DFT results

harmonic transition-state theory on RPBE//rev-vdW-DF2 predicts that H transfer from adsorbed SiH4 to the surface, leaving adsorbed SiH3, on Si-terminated C54-TiSi2(111) already bearing 4.4 CH3CH(CH3)O per square nanometer (in-plane cell area 1.36 nm²) (remark: the surface itself rearranges; the layer rearranges into a lower form than its reference; an adsorbed state may be short-lived; it may split as it lands; the layer has a lower arrangement that the search missed; counts from the reactant's rearranged layer; the top may be too high, as its layer is in a higher form than the reactant's; the search may have missed a lower arrangement of the layer) has a log10 of the forward rate coefficient in s⁻¹ at 200 °C of -5.4, a log10 of the forward rate coefficient in s⁻¹ at 300 °C of -2.8 and a log10 of the forward rate coefficient in s⁻¹ at 400 °C of -0.9.
harmonic transition-state theory on RPBE//rev-vdW-DF2 gives CHCHCH(ads) → CHCHC(ads) + H(ads) on HfN(100) with mixed Hf/N termination (remark: the program warned about an electronic state; a much lower path may exist) a log10 of the forward rate coefficient in s⁻¹ at 200 °C of -5.2, a log10 of the forward rate coefficient in s⁻¹ at 300 °C of -2.0, a log10 of the forward rate coefficient in s⁻¹ at 400 °C of 0.2 and a log10 of the site-normalized backward rate constant in s⁻¹ at unit coverages, 300 °C of 3.0.
harmonic transition-state theory on rev-vdW-DF2 gives CH3* + O* → CH2* + OH* on Ru(10-11) (remark: this method missed its lab check on barriers) a log₁₀(k_1/s⁻¹), forward step, per site with θ = 1 for each adsorbed reactant, T = 200 °C of -0.3, a log₁₀(k_1/s⁻¹), forward step, per site with θ = 1 for each adsorbed reactant, T = 300 °C of 2.0, a log₁₀(k_1/s⁻¹), forward step, per site with θ = 1 for each adsorbed reactant, T = 400 °C of 3.6 and a log10 of the site-normalized backward rate constant in s⁻¹ at unit coverages, 300 °C of 4.6.
harmonic transition-state theory on r2SCAN+rVV10//rev-vdW-DF2 predicts that the reaction Co(PF3)2* → Co(PF3)* + PF3* on Al/Co-terminated CoAl(110) (remark: the same calculation in rev-vdW-DF2 missed its lab check on barriers; the energy of spin polarization is rev-vdW-DF2's; may be too high, as its change with spin is borrowed; an earlier saddle may be higher; the saddle is mainly another motion than the bond's breaking; the slab's lower magnetic state isn't used) has a log10 of the forward rate coefficient in s⁻¹ at 200 °C of 11.1, a log10 of the forward rate coefficient in s⁻¹ at 300 °C of 11.4, a log10 of the forward rate coefficient in s⁻¹ at 400 °C of 11.6 and a log10 of the site-normalized backward rate constant in s⁻¹ at unit coverages, 300 °C of 6.1.
harmonic transition-state theory on rev-vdW-DF2 predicts that the elementary step CH3NH* + * → CH3* + NH* on Mo(111) (remark: this method missed its lab check on barriers) has a log10 of the forward rate coefficient in s⁻¹ at 200 °C of -2.2, a log10 of the forward rate coefficient in s⁻¹ at 300 °C of 0.5, a log10 of the forward rate coefficient in s⁻¹ at 400 °C of 2.4 and a log10 of the site-normalized backward rate constant in s⁻¹ at unit coverages, 300 °C of -5.7.
harmonic transition-state theory on rev-vdW-DF2 predicts that the elementary step NH3* + O* → NH2* + OH* on β-Mo2N(001) with mixed Mo/N termination (remark: this method missed its lab check on barriers; the program warned about an electronic state; a lower minimum lies just before the saddle) has a log₁₀(k_1/s⁻¹), forward step, per site with θ = 1 for each adsorbed reactant, T = 200 °C of 10.8, a log₁₀(k_1/s⁻¹), forward step, per site with θ = 1 for each adsorbed reactant, T = 300 °C of 10.9 and a log₁₀(k_1/s⁻¹), forward step, per site with θ = 1 for each adsorbed reactant, T = 400 °C of 11.0.
harmonic transition-state theory on optB88-vdW//rev-vdW-DF2 gives the bond scission of adsorbed BHF that gives BH* and F* on rhodium (211) (remark: the same calculation in rev-vdW-DF2 missed its lab check on barriers; a lower path, on which other bonds change too, may exist) a log10 of the forward rate coefficient in s⁻¹ at 200 °C of 2.5, a log10 of the forward rate coefficient in s⁻¹ at 300 °C of 4.2, a log10 of the forward rate coefficient in s⁻¹ at 400 °C of 5.4 and a log10 of the site-normalized backward rate constant in s⁻¹ at unit coverages, 300 °C of 2.8.
harmonic transition-state theory on rev-vdW-DF2 predicts that CH2CC(O)CHCCC* + O* → CHCC(O)CHCCC* + OH* on Ir(211) (remark: this method missed its lab check on barriers; a much lower path may exist) has a log₁₀(k_1/s⁻¹), forward step, per site with θ = 1 for each adsorbed reactant, T = 200 °C of -9.1, a log₁₀(k_1/s⁻¹), forward step, per site with θ = 1 for each adsorbed reactant, T = 300 °C of -5.3, a log₁₀(k_1/s⁻¹), forward step, per site with θ = 1 for each adsorbed reactant, T = 400 °C of -2.7 and a log10 of the site-normalized backward rate constant in s⁻¹ at unit coverages, 300 °C of -4.8.